Computed values

At the r²SCAN+rVV10 level, K3Y3ZrTe8 (space group R-3m) shows a distance to the convex hull of 27 meV/atom, a cohesive energy of the solid of 4.30 eV atom⁻¹, a volumetric mass density of 4.57 g/cm^3 and a formation energy with SOC of -1.509 eV atom⁻¹. At the r2SCAN level, Nb2VRu (space group P4/mmm) shows a real part of the dielectric function at 633 nm of -2.7 and an imaginary part of the relative permittivity at 633 nm of 25. At the r2SCAN level, ordered Na0.5Li0.5LaS2 (space group Imma) shows a shortest La–S distance of 2.88 angstrom, a shortest Li–S distance of 2.93 angstrom and a shortest Na–S distance of 2.96 angstrom. According to r2SCAN, NiPd3As8 (space group R-3) has a shortest As–As bond length of 2.40 angstrom, a shortest Ni–As distance of 2.42 angstrom and a shortest Pd–As distance of 2.49 angstrom. At the r2SCAN level, V2Co2Zn (space group P4/mbm) shows a reflectance at 450 nm of 60 %, a reflectance at 550 nm of 60 %, a reflectance at 633 nm of 62 % and a reflectance at 650 nm of 63 %. According to r2SCAN, Sc2IrPtAl4 (space group Amm2) has a Sc 3d partial density of states at the Fermi level per eV per Sc atom of 0.86, an Ir 5d partial density of states at the Fermi level per eV per Ir atom of 0.36, a Pt 5d partial density of states at the Fermi level per eV per Pt atom of 0.17 and an Al 3p partial density of states at the Fermi level per eV per Al atom of 0.35. At the r2SCAN level, ordered Fe2NiGe0.5Si0.5 (space group P-4m2) shows a reflectance at 450 nm of 49 %, a reflectance at 550 nm of 51 %, a reflectance at 633 nm of 54 % and a reflectance at 650 nm of 54 %. According to r2SCAN, VMnRh4Ga2 (space group P4/mmm) has a N(EF) of 0.36 per eV per atom. At the r2SCAN level, La2PtZn (space group P21/m) shows a CIE 1976 lightness of 78, an a* of 3, a b* of 12 and a chroma (C*ab) of 12. At the r2SCAN level, PdTi6S12 (space group C2/m) shows a reflectance at 450 nm of 31 %, a reflectance at 550 nm of 39 %, a reflectance at 633 nm of 41 % and a reflectance at 650 nm of 41 %. According to r²SCAN+U, Rb3WF8 (space group Cmc21) has an n-type DOS effective mass of 20 m₀, an effective conduction band density of states (300 K) of 2.2e+21 cm^-3, a splitting between the lowest CB and the next like-spin CB of 0.00 eV, an opposite-spin CB edge relative to the overall CB minimum of 0.59 eV, a DOS effective mass m*_DOS (holes) of 13 m₀ and an effective valence band density of states (300 K) of 1.2e+21 cm^-3. At the r2SCAN level, Sc3RhGa3Sn2 (space group P-62m) shows an imaginary part of the dielectric constant due to interband transitions at 0.5 eV of 18, an imaginary part of the dielectric constant due to interband transitions at 0.75 eV of 12, an imaginary part of the dielectric constant due to interband transitions at 1 eV of 18, an imaginary part of the dielectric constant due to interband transitions at 1.25 eV of 19, an imaginary part of the dielectric constant due to interband transitions at 1.5 eV of 23 and an imaginary part of the dielectric constant due to interband transitions at 2 eV of 21. At the r²SCAN+rVV10 shifted to the HSE06 gap level, Ga2SnSe4 (space group Cccm) shows a refractive index na at 589 nm of 3.39, a refractive index nb at 589 nm of 3.59 and a refractive index n in the crystallographic c direction at λ = 589 nm of 3.88. According to r2SCAN, Ag7Te (space group Fm-3m) has an elastic stiffness C11 of 98.2 GPa, an elastic stiffness C12 of 80.5 GPa and an elastic stiffness C44 of 31.0 GPa. According to r²SCAN+rVV10, C4H12O14P2Zn (space group P-1) has a valence-band separation Ev1 − Ev2 of 0.19 eV. At the r2SCAN level, Ra2BiCmO6 (space group C2/m) shows a shortest Bi–O distance of 2.12 angstrom, a minimum Cm–O interatomic distance of 2.29 angstrom and a shortest Ra–O distance of 2.92 angstrom. According to r2SCAN, ordered PdPtSe0.5S1.5 (space group P-4m2) has a sulfur 3p occupation number per atom of 4.4 and a S 3p-band center vs. EF (occupied states) of -4.33 eV. According to HSE06, SrCrCmZrO6 (space group R3m) has a calculated Eg of 4.49 eV. At the r²SCAN + SOC level, Pb2SnO4 (space group P42/mbc) shows an electronic band gap at the r2SCAN+SOC level of 2.55 eV. At the r2SCAN level, Ca2Rh5SiB2 (space group P4/mbm) shows a real part of the dielectric function at 633 nm of 4.0 and an imaginary part of the relative permittivity at 633 nm of 16. According to r²SCAN+rVV10 shifted to the HSE06 gap, C2H5LiO2 (space group Pbca) has a static index of refraction (electronic only) of 1.55, an ε_inf of 2.42, a refractive index at 589 nm of 1.57, a double refraction at long wavelengths of 0.019, a birefringence Δn at 589 nm of 0.020 and an Abbe number (νd) of 67. At the r2SCAN level, LaRu2PdGa4 (space group R-3m) shows a lanthanum 5d occupation number per atom of 2.1, a La 5d-band center vs. EF (occupied states) of -1.88 eV, a lanthanum 4f occupation number per atom of 0.1, a La 4f-band center vs. EF (occupied states) of -1.40 eV, a ruthenium 4d occupation number per atom of 7.5 and a Ru 4d-band center vs. EF (occupied states) of -1.91 eV. At the r2SCAN level, NiZr2Se4 (space group Cm) shows an average Bader volume per Ni atom of 13.4 Å^3, an average Bader volume per Zr atom of 13.6 Å^3 and an average Bader volume per Se atom of 28.3 Å^3. At the r²SCAN+rVV10 level, Tl2Ba2S3 (space group C2/m) shows a distance to the convex hull of 75 meV/atom, a cohesive energy of the solid of 4.13 eV atom⁻¹, a volumetric mass density of 6.09 g/cm^3 and a formation energy with SOC of -1.481 eV atom⁻¹. At the r2SCAN level, Zr3Ti3Ge2Si (space group P-62m) shows a shear modulus of 85.2 GPa, a Young's modulus of 212 GPa, a negative ratio of transverse to axial strain of 0.25, a volumetric mass density of 6.07 g/cm^3, a bulk modulus of elasticity of 139 GPa and a universal elastic anisotropy index of 0.49. At the r²SCAN+rVV10 level, RbYNiS3 (space group P21/m) shows a total magnetic moment per atom of 0.00 μ_B/atom. According to r2SCAN, Sr(AsF6)2 (space group Pm-3m) has an n-type DOS effective mass of 0.81 m₀, an effective conduction band density of states (300 K) of 1.8e+19 cm^-3, an E_CB2 − E_CB1 of 0.84 eV, an effective hole mass of 6.5 m₀, a DOS effective mass m*_DOS (holes) of 4.3 m₀ and an effective valence band density of states (300 K) of 2.2e+20 cm^-3. At the r2SCAN level, Ti6Ir5Zn (space group C2/m) shows a shortest Ti–Ir distance of 2.56 angstrom and a shortest Ti–Zn distance of 2.69 angstrom. At the r²SCAN shifted to the HSE06 gap level, Ba3Al10GeO20 (space group C2/m) shows a direct-transition absorption onset at α = 1 × 10⁴ cm⁻¹ of 6.72 eV, a calculated optical absorption onset relative to Eg of 0.45 eV, a direct-transition absorption onset at α = 10 × 10⁴ cm⁻¹ of 7.55 eV, a direct absorption coefficient at 589 nm of 0.00 per μm and an ideal solar cell efficiency for a 0.5 μm thick absorber with direct absorption only of 0.0 %. At the r2SCAN level, CaCu2S2 (space group I41/amd) shows a distance to the convex hull of 69 meV/atom, a cohesive energy of the solid of 4.21 eV atom⁻¹ and a volumetric mass density of 3.90 g/cm^3. According to r2SCAN, ThCuAsO (space group P4/nmm) has an imaginary part of the dielectric constant due to interband transitions at 0.5 eV of 5.4, an imaginary part of the dielectric constant due to interband transitions at 0.75 eV of 4.2, an imaginary part of the dielectric constant due to interband transitions at 1 eV of 3.3, an imaginary part of the dielectric constant due to interband transitions at 1.25 eV of 2.8, an imaginary part of the dielectric constant due to interband transitions at 1.5 eV of 2.5 and an imaginary part of the dielectric constant due to interband transitions at 2 eV of 11. At the r²SCAN+U level, Sm2MnTiO6 (space group P21/c) shows an elastic stiffness C11 of 276 GPa, an elastic stiffness C12 of 133 GPa, an elastic stiffness C13 of 118 GPa, an elastic stiffness C22 of 276 GPa, an elastic stiffness C23 of 133 GPa and an elastic stiffness C33 of 245 GPa.